First-principles data

At the r2SCAN level, the (100) face of ZnMnFe4O8 in No. 216 shows a WF of 4.74 eV. At the r2SCAN level, the (12-32) face of Zr2PtAl3 in No. 166 shows a WF of 3.94 eV. At the r2SCAN level, the (112) face of TaPt6Al in No. 123 shows a WF of 5.39 eV. According to r2SCAN, the (101) face of PtSi2 in No. 58 has a WF of 4.70 eV.